Within HSE06 on r2SCAN geometries, an O atom (bonded to 1 In and 3 Zn; 2.58 Å from the defect) at an O vacancy holding one H (charge -1; as H on metal; the missing O was bonded to 1 Ga and 2 Zn; nearest metals Ga at 1.6 Å, Zn at 2.4 Å, Zn at 2.8 Å, Zn at 3.3 Å and Ga at 3.3 Å) in low-density amorphous InGaZnO4 (5.53 g/cm³) (remark: such values missed their lab check; a learned potential made the glass; metals trap two of the electrons, and in HSE06 such forms are almost never as stable as charge +1; the sign means little, as η is near 1) is found to have a C_Q(¹⁷O) of -3.86 MHz.